Calculated properties

crystal	symmetry	method	result
Cu$_2$InAlS$_4$	I-42m	r2SCAN meta-GGA	electrons per atom (filled shells, Cu 3d) 9.8; band centre from the valence band top (filled shells, Cu 3d) -1.67 eV; electrons per atom (filled shells, In 5s) 1.0; band centre from the valence band top (filled shells, In 5s) -7.25 eV; electrons per atom (filled shells, In 5p) 1.5; electrons per atom (filled shells, Al 3p) 1.6
HfTa$_2$Sb	Cmcm	r2SCAN meta-GGA	electrons per atom (filled shells, Hf 5d) 3.3; band centre from the Fermi level (filled shells, Hf 5d) -2.34 eV; electrons per atom (filled shells, Ta 5d) 4.1; band centre from the Fermi level (filled shells, Ta 5d) -2.03 eV; electrons per atom (filled shells, Sb 5s) 1.4; band centre from the Fermi level (filled shells, Sb 5s) -10.88 eV